Simulation summary

B3LYP-D4/C-PCM predicts that the second transition state in the aqueous oxidation of the Si-Sb bond of Si(OH)3-SbH2 (a cluster model of antimony-doped silicon) by H2O2 (3 further explicit waters, etchant at 1 mol/L, multistep oxidation; at this point: Sb-O forms, Si-Sb breaks, O-O breaks and H transfer) has a length of the Si–Sb bond to the leaving group of 2.800 Å and a magnitude of the imaginary wavenumber of 424 cm^-1.
B3LYP-D4/C-PCM gives the third transition state in the aqueous oxidation of the Si-Sb bond of SiH2(OH)-SbH2 (a cluster model of antimony-doped silicon) by H2O2 with NH3 (3 further explicit waters, etchant at 1 mol/L, its parts already together, multistep oxidation; at this point: Sb-O forms, O-O breaks and H transfer) a length of the Si–Sb bond to the leaving group of 3.420 Å and a magnitude of the imaginary wavenumber of 132 cm^-1.